Fe2Pd3Pt [Cmmm]; r2SCAN+SOC; orbital contribution to the Fe magnetic moment with spins oriented along the c axis 0.069 μB; orbital contribution to the Pt magnetic moment with spins oriented along the c axis 0.099 μB; μ_orb of Fe (spins ∥ b) 0.050 μB; μ_orb of Pt (spins ∥ b) 0.101 μB
Br6CsRuTl [P312]; r2SCAN+rVV10 shifted to the HSE06 gap; optical absorption coefficient for vertical transitions at a wavelength of 589 nm 6.0 per μm; ideal solar cell efficiency for a 0.5 μm thick absorber with direct absorption only 18.2 %
Fe(O2)F2 [P-1]; r2SCAN+U+rVV10; iron 3d occupation number per atom 6.1; normalized first moment of the occupied Fe 3d projected density of states about the VBM -3.35 eV; oxygen 2p occupation number per atom 3.7; normalized first moment of the occupied O 2p projected density of states about the VBM -5.72 eV; fluorine 2p occupation number per atom 5.7; normalized first moment of the occupied F 2p projected density of states about the VBM -5.21 eV
IrLa3S2 [I4/mmm]; r2SCAN+rVV10; electric field gradient Vzz at Ir 39.6 ×10²¹ V/m²; asymmetry parameter η of the Ir EFG tensor 0.00; absolute value of the nuclear quadrupole coupling constant of iridium 782 MHz; highest Ir NQR frequency 391 MHz
AuCs2F6 [C2/m]; r2SCAN meta-GGA; absolute value of the nuclear quadrupole coupling constant of gold 348 MHz; highest Au NQR frequency 174 MHz
SrSc2F8 [C2/m], Mg on Sc's site, in the growth that favours it most; r2SCAN with HSE06 band edges (remark: further charges may be stable); formation energy with the Fermi level at midgap -0.60 eV
Ba3Pt4Zn4 [I-43m]; r2SCAN meta-GGA; electric field gradient Vzz at Pt -27.9 ×10²¹ V/m²; asymmetry parameter η of the Pt EFG tensor 0.00
SiC2N4 (111)/TlAgTe (100) interface; r2SCAN+rVV10; work of separation 0.33 J m⁻²
Fe2As [F-43m]; r2SCAN+SOC; As orbital magnetic moment (spin quantization axis along [1 −1 1]) -0.002 μB; As orbital magnetic moment (spin quantization axis along [110]) 0.002 μB
CrNdO4 [I4_1/amd]; r2SCAN+U shifted to the HSE06 gap; n(0) 2.03; ε_inf 4.11; n(589 nm) 2.10; Δn(λ → ∞) 0.138; Δn at 589 nm 0.123; photon energy hν at the 1 per micron onset of direct absorption 2.34 eV
Pm-3m Sr3BiN(100) on Pbca HfO2(010); r2SCAN+rVV10; interfacial dipole energy -3.15 eV
Ti2Zn9Zr [R-3m]; r2SCAN+SOC; orbital contribution to the Ti magnetic moment with spins oriented along the c axis -0.016 μB; μ_orb of Ti (spins ∥ a) -0.021 μB
Ge/Si0.53125Ge0.40625Sn0.0625 on Si0.25Ge0.75(001); HSE06+SOC (remark: the electron barrier from the first layer into the second missed its lab check); conduction band offset (second layer relative to the first layer) -0.176 eV
Zn4V2O9 [P21], V on Zn's site, site 2a at 0.28 0.7 0.39; DD-RSH-CAM; (2+/3+) triple donor level above the valence band 1.87 eV; (2+/3+) triple donor level below the conduction band 3.78 eV; (0/+) donor level above the valence band 3.46 eV; (0/+) donor level below the conduction band 2.19 eV
Ag2PbGeS4 [Ama2]; r2SCAN+SOC (remark: The undoped crystal's own electrons and holes change the coefficient by 10 μV/K or more up to 10¹⁸ per cm³ at 900 K, and the second set's often at heavier doping and lower temperature too. Those values hang on the gap, and on giving electrons and holes the same relaxation time. r2SCAN usually makes a gap too narrow); Seebeck tensor component Sbb at 600 K without doping 12 μV K⁻¹
O6Rb2TeTi [R3]; r2SCAN meta-GGA; single-axis rms displacement u_rms (Rb, 298 K) 0.115 angstrom; single-axis rms displacement u_rms (Ti, 298 K) 0.081 angstrom; single-axis rms displacement u_rms (Te, 298 K) 0.073 angstrom; single-axis rms displacement u_rms (O, 298 K) 0.098 angstrom
S2SnTi [P6_3/mmc]; r2SCAN meta-GGA; visible transmittance T_vis at a film thickness of 10 nm 33 %
PdGa (111)/Sn (101) interface; r2SCAN+rVV10; work of separation 2.01 J m⁻²; shortest interatomic distance across the interface 2.63 angstrom; Φ(film) − Φ(substrate) 0.68 eV
BaCeO3 [Imma]; r2SCAN meta-GGA; polaronic hole mass 3.8 m_e
BaBiO2I [Cmcm], holes; HSE06+SOC; 300 K Seebeck coefficient when doped to 1e+18 carriers per cubic centimeter 655 μV K⁻¹; 300 K Seebeck coefficient when doped to 1e+19 carriers per cubic centimeter 456 μV K⁻¹; 300 K Seebeck coefficient when doped to 1e+20 carriers per cubic centimeter 260 μV K⁻¹; 300 K Seebeck coefficient when doped to 1e+21 carriers per cubic centimeter 85 μV K⁻¹
MgSr4 [I4/m]; r2SCAN meta-GGA; density of states at the Fermi level 1.06 per eV per atom; Sommerfeld constant without mass enhancement 12.45 mJ/(mol K²)
rhombohedral LaAlO3 [R-3c], Sr on La's site next to Sr on La's site; HSE06 hybrid DFT; metastable (−/0) acceptor level above the valence band 0.47 eV; metastable (−/0) acceptor level below the conduction band 5.00 eV; metastable (2−/−) double acceptor level above the valence band 0.38 eV; metastable (2−/−) double acceptor level below the conduction band 5.08 eV
AsFO4Th [C2/m], at 300 K; r2SCAN meta-GGA; a-axis lattice thermal conductivity of a single 100 nm grain 2.7 W/mK
YCuSe2 [P2/m], Gd on Y's site, site 1a at 0 0 0, in the growth that favours it most; r2SCAN with HSE06 band edges; E_f(q = 0, EF = E_VBM) 0.03 eV
B4HoOs [Pbam]; r2SCAN meta-GGA; electric field gradient Vzz at Os 6.84 ×10²¹ V/m²; asymmetry parameter η of the Os EFG tensor 0.54; absolute value of the nuclear quadrupole coupling constant of osmium 142 MHz; highest Os NQR frequency 74.4 MHz
AuPd3Zn4 [P4/mmm], gold-197 Mössbauer spectra; r2SCAN meta-GGA; QS(Au) 0.91 mm/s; electric field gradient Vzz at Au 8.56 ×10²¹ V/m²; asymmetry parameter η of the Au EFG tensor 0.00
N2OSi2 [Cmc2_1], antisite Si on the N sublattice (Si_N); r2SCAN with HSE06 band edges (remark: further charges may be stable); number of unpaired electrons in the +2 charge state 1
aluminum-nitrogen-oxygen glass (42.9 at.% Al, 14.3 at.% N and 42.9 at.% O), interstitial Cu atom (Cu_i); HSE06 hybrid DFT (remark: this method failed its lab check in oxides; a learned potential made the glass); standard deviation of the (+2/+1) charge transition level above the VBM across sites 0.46 eV; standard deviation of the (+1/0) charge transition level above the VBM across sites 0.68 eV; standard deviation of the (0/-1) charge transition level above the VBM across sites 0.50 eV; standard deviation of the (+1/-1) charge transition level above the VBM across sites 0.52 eV
Si1−xGex (x = 0.6875)/Si1−xSnx (x = 0.125) grown on Ge(001); HSE06+SOC (remark: the electron barrier from the first layer into the second missed its lab check); valence band offset (first layer relative to the second layer) 0.281 eV; calculated Eg(second layer) 0.733 eV
NbRhPt4 [Cmmm]; r2SCAN meta-GGA; bandwidth of hyperbolic dispersion 0.00 eV
RhTe5Y6 [C2/m]; r2SCAN+rVV10; C15 -9.3 GPa; C35 1.7 GPa
MnO11P4 [P2_1/c], at 300 K; r2SCAN+U; phonon frequency below which 50% of the heat is carried 69 cm⁻¹; phonon frequency below which 90% of the heat is carried 396 cm⁻¹